Simulation summary

| Crystal | Method | Remark | Result |
|---|---|---|---|
| film of Ag on GaAs (110) | r2SCAN | - | energy per unit interface area 0.90 J m⁻² |
| amorphous SiO2/largely crystalline HfO2 with an oxide layer of 75% Y and 25% Lu | r²SCAN with HSE06's opening | a learned potential made the glass | calculated bandgap (slab calculation) 4.925 eV |
| KSb0.5Ta0.5O3/PbTi0.5Zr0.5O3 on a (001) KNbO3 substrate | a dielectric-dependent hybrid with spin–orbit coupling | - | band offset VBM(KTa0.5Sb0.5O3) − VBM(PbZr0.5Ti0.5O3) -1.412 eV; calculated E_g(KSb0.5Ta0.5O3) 4.916 eV; calculated E_g(PbTi0.5Zr0.5O3) 3.136 eV |
| P6/mmm BaAg5(10-10) on P21/c ZrO2(110) | r²SCAN+rVV10 with HSE06 band edges | this method failed a lab check: a barrier's change between two metals on one substrate | barrier height Φ_Bn 1.10 eV; barrier height Φ_Bp 4.11 eV |
| Pd (100)/FeB (210) stack | r²SCAN+rVV10 | - | W_sep 4.30 J m⁻²; shortest nearest-neighbour distance across the interface 2.00 angstrom; ΔΦ (Pd relative to FeB) 0.02 eV |
| W0.25Mo0.75Te2/MgAl2Se4 bilayer | r²SCAN+rVV10 with HSE06 band edges | this method failed a lab check: barrier for holes | band offset VBM(MgAl2Se4) − VBM(Mo0.75W0.25Te2) -0.420 eV |
| cubic C (111)/hexagonal Si3N4 (0001) stack | r²SCAN+rVV10 | - | shortest nearest-neighbour distance across the interface 1.53 angstrom |
| MoP (10-10)/Si2CN4 (100) stack | r²SCAN+rVV10 | - | shortest nearest-neighbour distance across the interface 1.69 angstrom; interface dipole Δ 0.23 eV |
| RbHgF3 (100)/Ba2SnO4 (001) heterostructure | r²SCAN+rVV10 with HSE06 band edges | - | band offset VBM(RbHgF3) − VBM(Ba2SnO4) -0.30 eV; band offset CBM(RbHgF3) − CBM(Ba2SnO4) -2.50 eV |
| K0.5Ag0.5NbO3/LaScO3 on NdScO3(001) | a dielectric-dependent hybrid with spin–orbit coupling | - | band offset VBM(K0.5Ag0.5NbO3) − VBM(LaScO3) 0.444 eV; calculated E_g(K0.5Ag0.5NbO3) 2.705 eV; calculated E_g(LaScO3) 6.184 eV |
| film of LaC2 on In2AsP (001) | r²SCAN with HSE06 band edges | this method failed its lab check | barrier height Φ_Bn 0.14 eV; barrier height Φ_Bp 0.61 eV |
| VN (100)/PtAl (110) stack | r²SCAN+rVV10 | - | W_sep 1.63 J m⁻²; shortest nearest-neighbour distance across the interface 1.85 angstrom; ΔΦ (VN relative to PtAl) -0.97 eV |
| cubic CdSe (110)/rhombohedral GeTe (11-20) heterostructure | r²SCAN+rVV10 with HSE06 band edges | - | band offset VBM(CdSe) − VBM(GeTe) -1.44 eV; band offset CBM(CdSe) − CBM(GeTe) -0.75 eV |
| W0.75Mo0.25S2/MoSeTe bilayer | HSE06 with r²SCAN's spin-orbit shift | - | calculated E_g(MoSeTe) 1.592 eV; calculated E_g(W0.75Mo0.25S2) 2.048 eV |
| ZrSi2 (001)/In5Cl9 (01-12) stack | r²SCAN+rVV10 | - | shortest nearest-neighbour distance across the interface 2.35 angstrom; interface dipole Δ -0.75 eV |
| I4/mmm Sr2ZnN2(001) on P-4m2 Si3Ge(110) [diamond structure (100)] | r²SCAN+rVV10 with HSE06 band edges | - | band offset VBM(Sr2ZnN2) − VBM(Si3Ge) -0.83 eV; band offset CBM(Sr2ZnN2) − CBM(Si3Ge) -0.03 eV |
| GaAs0.8125P0.1875/In0.25Ga0.75P on GaAs0.8125P0.1875(110) | HSE06 with spin–orbit coupling | - | band offset CBM(In0.25Ga0.75P) − CBM(GaAs0.8125P0.1875) 0.131 eV; band offset VBM(GaAs0.8125P0.1875) − VBM(In0.25Ga0.75P) 0.363 eV; calculated E_g(GaAs0.8125P0.1875) 1.554 eV; calculated E_g(In0.25Ga0.75P) 2.048 eV |
| P21/c LaVO4(001) on R-3m Bi2Te3(0001) | r²SCAN+rVV10 | - | W_sep 0.28 J m⁻²; shortest nearest-neighbour distance across the interface 3.06 angstrom; interface dipole Δ -0.02 eV |
| film of Re on β-Ga2O3 (100) | r²SCAN with HSE06 band edges | this method failed its lab check | barrier height Φ_Bn 0.63 eV; barrier height Φ_Bp 3.56 eV |
| Cu6Sn5 (100)/AlInAs2 (100) [zincblende (110)] stack | r²SCAN+rVV10 | this method failed a lab check: work of separation | W_sep 1.23 J m⁻² |
| TiGe2 (010)/BaSnF6 (11-20) stack | r²SCAN+rVV10 | - | shortest nearest-neighbour distance across the interface 2.25 angstrom; interface dipole Δ 0.92 eV |
| Nb3Au (100)/Ti6O (10-11) stack | r²SCAN+rVV10 | - | W_sep 4.25 J m⁻²; shortest nearest-neighbour distance across the interface 2.45 angstrom; ΔΦ (Nb3Au relative to Ti6O) 1.00 eV |
| film of YNi3 on AlN (000-1) | r²SCAN with HSE06 band edges | this method failed its lab check | barrier height Φ_Bn 2.62 eV; barrier height Φ_Bp 2.98 eV |
| Zr3Co deposited on amorphous HfO2 | r2SCAN | a learned potential made the glass | Φ_m of the separated electrode 3.383 eV; unrelaxed work of separation 3.506 J m⁻² |
| P4mm BaTiO3(100) on P63/mmc CuAlO2(10-10) | r²SCAN+rVV10 with HSE06 band edges | - | band offset VBM(BaTiO3) − VBM(CuAlO2) -1.63 eV; band offset CBM(BaTiO3) − CBM(CuAlO2) -1.85 eV |
| film of Hf5Ga3 on Ga2AsSb (110) | r2SCAN | - | energy per unit interface area 0.15 J m⁻² |
| film of VNi2Ga on ZnO (0001) | r2SCAN | - | energy per unit interface area 0.09 J m⁻² |
| Pnnm NiSb2(101) on Fm-3m NaF(100) | r²SCAN+rVV10 | this method failed a lab check: work of separation | W_sep 0.26 J m⁻² |
| BaAg5 (0001)/SmSI (0001) interface | r²SCAN+rVV10 with HSE06 band edges | this method failed a lab check: a barrier's change between two metals on one substrate; 4f levels left out | barrier height Φ_Bn 0.34 eV; barrier height Φ_Bp 2.83 eV |
| film of Ti2N on GaN (000-1) | r²SCAN with HSE06 band edges | this method failed its lab check | barrier height Φ_Bn 1.09 eV; barrier height Φ_Bp 2.07 eV |
| La3TaO7 (100)/Sr2ZnN2 (001) heterostructure | r²SCAN+rVV10 with HSE06 band edges | - | band offset VBM(La3TaO7) − VBM(Sr2ZnN2) -2.25 eV; band offset CBM(La3TaO7) − CBM(Sr2ZnN2) 1.05 eV |
| MgO (100)/Ir (100) stack | r²SCAN+rVV10 | an idealized interface; this method failed its lab check | relaxed-ion interfacial 1/C -1.4 m²/F; interface contribution to EOT (relaxed ions) -0.5 angstrom |